DFT results

Calculations on PtV5 (space group Cmmm) with r2SCAN yield a formation energy of -0.29 eV/atom.
Calculations on Ti6Zr3C2N (space group C2/m) with PBEsol yield a formation energy of -0.68 eV/atom.
Calculations on chalcopyrite AgAlS2 (space group I-42d) with PBEsol yield a formation energy of -0.77 eV/atom.
With PBEsol, we obtain for Cu2Si (space group Immm) a formation energy of -0.05 eV/atom.
With PBEsol, we obtain for Ag3ScMg4 (space group Im-3m) a formation energy of -0.08 eV/atom.
Calculations on Al3AuHf3Si2 (space group P-62m) with MACE-MPA-0 (machine-learned potential) yield a formation energy of -0.56 eV/atom.
With HSE06, we obtain for Zn5CdTe6 (space group R3m) (remark: doubtful: it includes the strain energy of another functional's geometry) a formation energy of -0.60 eV/atom.
With r2SCAN+D3(BJ), we obtain for metacinnabar (HgS) (remark: doubtful) a formation energy of -0.23 eV/atom. Experimentally, HgS (F-43m) has a formation enthalpy of -53.6 kJ/mol (metacinnabar, 298 K).
Calculations on Lu6CoO12 (space group R-3) with PBEsol yield a formation energy of -2.95 eV/atom.
Calculations on AlZnY2 (space group Fm-3m) with PBEsol yield a formation energy of -0.41 eV/atom.
With PET-OMAD-S (machine-learned potential), we obtain for Sn5Se3Te2 (space group C2/m) a formation energy of -0.38 eV/atom.
With PBEsol, we obtain for Cu2Y2Mg2As3P (space group Cm) a formation energy of -0.85 eV/atom.
Calculations on GaMoTa2 (space group P4/mmm) with r2SCAN+SOC yield a formation energy of -0.21 eV/atom.
With PBEsol, we obtain for SmAs2O4Br (space group P4/mmm) a formation energy of -1.66 eV/atom.
With revTPSS, we obtain for SnIn3Ge2Sb3 (space group R3) (remark: doubtful: it includes the strain energy of another functional's geometry) a formation energy of 0.03 eV/atom.
Calculations on In5As3O3 (space group Pmm2) with SOGGA yield a formation energy of -0.57 eV/atom.
With SCAN, we obtain for WMoC2 (space group P63/mmc) (remark: doubtful: it includes the strain energy of another functional's geometry) a formation energy of 0.01 eV/atom.
Calculations on Ru2Ta2CN (space group Pm) with vdW-DF2 yield a formation energy of -0.19 eV/atom.
With r2SCAN, we obtain for Sn3SiO8 (space group C2) a formation energy of -1.79 eV/atom.
Calculations on CdSbI (space group P21/m) with rVV10 yield a formation energy of -0.43 eV/atom.
Calculations on Rh2AlSi (space group P4/mmm) with MACE-MPA-0 (machine-learned potential) yield a formation energy of -0.87 eV/atom.
Calculations on PtTaGe (space group P21/m) with PBEsol yield a formation energy of -0.41 eV/atom.
Calculations on AlAgZr2 (space group P4/mmm) with MS-B86bl yield a formation energy of -0.31 eV/atom.
Calculations on Sn3Ge2Si3 (space group P3m1) with r2SCAN yield a formation energy of 0.18 eV/atom.